DFT results

Calculations on the reaction 2/3 Ru3(CO)12(g) + 9 SiH2Cl2(g) → Ru2Si3(s) + 6 SiHCl3(g) + 8 CO(g) + 6 H2(g) with ωB97M(2) with measured sublimation enthalpies and rev-vdW-DF2's formation energy of the solid (remark: the same calculation in ωB97M-V missed its lab check) yield a ΔH_298K for the reaction of 1.16 eV.
Calculations on the reaction Zn(C2H5)2(g) + 1/2 [RhCl(CO)2]2(g) → Rh(s) + Zn(C2H5)Cl(g) + 1/2 C2H4(g) + 1/2 C2H6(g) + 2 CO(g) with ωB97M(2) with measured sublimation enthalpies (remark: the same calculation in ωB97M-V missed its lab check) yield a ΔH_298K for the reaction of 0.11 eV.
With CCSD(T) with measured sublimation enthalpies and rev-vdW-DF2's formation energy of the solid, we obtain for the reaction TiCl4(g) + 13 AlH(CH3)2(g) → Al3Ti(s) + 6 Al(CH3)3(g) + 4 Al(CH3)2Cl(g) + 13/2 H2(g) a ΔH_298K for the reaction of -7.95 eV.
Calculations on the reaction Mo(PF3)6(g) + 9 H2(g) + 6 NH3(g) → Mo(s) + 3 N2(g) + 6 PH3(g) + 18 HF(g) with ωB97M(2) with measured sublimation enthalpies (remark: the same calculation in ωB97M-V missed its lab check) yield a ΔH_298K for the reaction of 14.55 eV.
Calculations on the reaction Ru(acac)3(g) + 24 O3(g) → Ru(s) + 15 CO2(g) + 21/2 H2(g) + 24 O2(g) (acac: acetylacetonate) with ωB97M-V with measured sublimation enthalpies (remark: this method missed its lab check) yield a ΔH_298K for the reaction of -94.13 eV.
With CCSD(T) with measured sublimation enthalpies and rev-vdW-DF2's formation energy of the solid, we obtain for the reaction TiI4(g) + 4 SiHCl3(g) + 2 H2(g) → TiSi2(s) + 2 SiCl4(g) + 4 HCl(g) + 4 HI(g) a ΔH_298K for the reaction of 5.06 eV.
With CCSD(T) with measured sublimation enthalpies and rev-vdW-DF2's formation energy of the solid, we obtain for the reaction Ru(acac)2(CO)2(g) + AlCl3(g) + 5/2 H2(g) → RuAl(s) + 2 CH3CCC(CH3)O(g) + 2 CO(g) + 3 HCl(g) + 2 H2O(g) (acac: acetylacetonate) a ΔH_298K for the reaction of 6.50 eV.
Calculations on the reaction Ir(EtCp)(chd)(g) + 13 NH3(g) → Ir(s) + 13 HCN(g) + 43/2 H2(g) (chd: 1,3-cyclohexadiene) with ωB97M-V with measured sublimation enthalpies (remark: this method missed its lab check) yield a ΔH_298K for the reaction of 23.70 eV.
With ωB97M(2) with measured sublimation enthalpies, we obtain for the reaction 1/3 [CuI]3(g) → Cu(s) + 1/2 I2(g) (remark: the same calculation in ωB97M-V missed its lab check) a ΔH_298K for the reaction of 0.63 eV.
With CCSD(T) with measured sublimation enthalpies and rev-vdW-DF2's formation energy of the solid, we obtain for the reaction RhH(PF3)4(g) + SiCl4(g) + 3/2 H2(g) → RhSi(s) + 4 PF3(g) + 4 HCl(g) a ΔH_298K for the reaction of 3.15 eV.
With ωB97M-V with measured sublimation enthalpies, we obtain for the reaction 2 Al(CH3CH(CH2)CH3)3(g) + Ni(acac)2(g) → Ni(s) + 2 Al(CH3CH(CH2)CH3)2(acac)(g) + 2 CH3C(CH2)CH3(g) + H2(g) (acac: acetylacetonate) (remark: this method missed its lab check) a ΔH_298K for the reaction of -3.59 eV.
Calculations on the reaction Ni(CH2CHCH2)Cp(g) + 1.089 AlH(CH3)2(g) → NiAl(s) + 0.08929 AlCp(g) + 1.946 CpH(g) + 11/4 H2(g) with CCSD(T) with measured sublimation enthalpies and rev-vdW-DF2's formation energy of the solid yield a ΔH_298K for the reaction of -0.51 eV.
With ωB97M(2) with measured sublimation enthalpies and rev-vdW-DF2's formation energy of the solid, we obtain for the reaction Ni(iPr-dad)2(g) + 4 SiH2Cl2(g) → NiSi2(s) + 4 CH3C(CH2)NH2(g) + 2 SiCl2(g) + 2 C2H4(g) + 4 HCl(g) (iPr-dad: 1,4-diisopropyl-1,4-diazabutadiene) (remark: the same calculation in ωB97M-V missed its lab check) a ΔH_298K for the reaction of 6.56 eV.
Calculations on the reaction Co(iPr-amd)2(g) + Al(C2H5)3(g) → CoAl(s) + 2 CH3CN(g) + 8 C2H4(g) + 2 HCN(g) + 9/2 H2(g) (iPr-amd: N,N'-diisopropylacetamidinate) with ωB97M-V with measured sublimation enthalpies and rev-vdW-DF2's formation energy of the solid (remark: this method missed its lab check) yield a ΔH_298K for the reaction of 10.01 eV.
Calculations on the reaction 6 Al(C2H5)3(g) + 1/2 [ScBr3]2(g) → Al3Sc(s) + 3 Al(C2H5)2Br(g) + 6 C2H4(g) + 6 C2H6(g) with ωB97M(2) with measured sublimation enthalpies and rev-vdW-DF2's formation energy of the solid (remark: the same calculation in ωB97M-V missed its lab check) yield a ΔH_298K for the reaction of 0.63 eV.
Calculations on the reaction 1/2 [CoCl2]2(g) + 3/2 Si2H6(g) → CoSi2(s) + SiCl2(g) + 9/2 H2(g) with ωB97M(2) with measured sublimation enthalpies and rev-vdW-DF2's formation energy of the solid (remark: the same calculation in ωB97M-V missed its lab check) yield a ΔH_298K for the reaction of -2.27 eV.
Calculations on the reaction Ni(CH2CHCH2)Cp(g) + SiH3CH3(g) → NiSi(s) + CpH(g) + CH3CHCH2(g) + 1/2 H2(g) + CH3(g) with ωB97M-V with measured sublimation enthalpies and rev-vdW-DF2's formation energy of the solid (remark: this method missed its lab check) yield a ΔH_298K for the reaction of -0.60 eV.
Calculations on the reaction Ti(N(CH3)2)4(g) + Al(C2H5)3(g) → TiAl(s) + 2 HN(CH3)2(g) + 2 CH3NCH2(g) + 3 C2H4(g) + 3/2 H2(g) with CCSD(T) with measured sublimation enthalpies and rev-vdW-DF2's formation energy of the solid yield a ΔH_298K for the reaction of 5.39 eV.
With ωB97M(2) with measured sublimation enthalpies and rev-vdW-DF2's formation energy of the solid, we obtain for the reaction 1/2 [Cu(Me-amd)]2(g) + [AlCl3]2(g) + 5/2 H2(g) → CuAl2(s) + CH3CHNCH3(g) + HCN(g) + 6 HCl(g) (Me-amd: N,N'-dimethylacetamidinate) (remark: the same calculation in ωB97M-V missed its lab check) a ΔH_298K for the reaction of 8.39 eV.
With CCSD(T) with measured sublimation enthalpies and rev-vdW-DF2's formation energy of the solid, we obtain for the reaction 5 Al(N(CH3)2)3(g) + TiCpCl3(g) → TiAl2(s) + 3 AlCl(g) + 15 CH3NCH2(g) + 5/2 C2H2(g) + 15/2 H2(g) a ΔH_298K for the reaction of 29.60 eV.
With ωB97M(2) with measured sublimation enthalpies and rev-vdW-DF2's formation energy of the solid, we obtain for the reaction Pt(MeCp)(CH3)3(g) + 2 SiH3Cl(g) → PtSi(s) + cyclo[C(CH2)CHCHCHCH](g) + SiCl2(g) + 3/2 C2H4(g) + 5 H2(g) (remark: the same calculation in ωB97M-V missed its lab check) a ΔH_298K for the reaction of 1.39 eV.
With ωB97M(2) with measured sublimation enthalpies and rev-vdW-DF2's formation energy of the solid, we obtain for the reaction 3 RhF6(g) + 17/6 Si3H8(g) → Rh3Si4(s) + 9/2 SiF4(g) + 34/3 H2(g) (remark: the same calculation in ωB97M-V missed its lab check) a ΔH_298K for the reaction of -59.81 eV.
Calculations on the reaction Ir(acac)3(g) + AlI3(g) + 21/2 H2(g) → IrAl(s) + 15/2 C2H4(g) + 3/2 I2(g) + 6 H2O(g) (acac: acetylacetonate) with ωB97M(2) with measured sublimation enthalpies and rev-vdW-DF2's formation energy of the solid (remark: the same calculation in ωB97M-V missed its lab check) yield a ΔH_298K for the reaction of 2.19 eV.
With ωB97M(2) with measured sublimation enthalpies and rev-vdW-DF2's formation energy of the solid, we obtain for the reaction 3 MoH2Cp2(g) + 2 Si2Cl6(g) → Mo3Si(s) + 3 SiCl4(g) + 6 CpH(g) (remark: the same calculation in ωB97M-V missed its lab check) a ΔH_298K for the reaction of -0.87 eV.
With ωB97M-V with measured sublimation enthalpies and rev-vdW-DF2's formation energy of the solid, we obtain for WO2Cl2(g) + 10 SiH3Cl(g) → WSi2(s) + 6 SiCl2(g) + 2 SiO(g) + 15 H2(g) (remark: this method missed its lab check) a ΔH_298K for the reaction of 7.80 eV.